| compound | space group | method | remark | energy of mixing from AlAs and GaAs in the Fm-3m structure [meV/atom] |
|---|---|---|---|---|
| ordered Al0.5Ga0.5As | P4/mmm | DFT (PBEsol) | doubtful | 4.397 |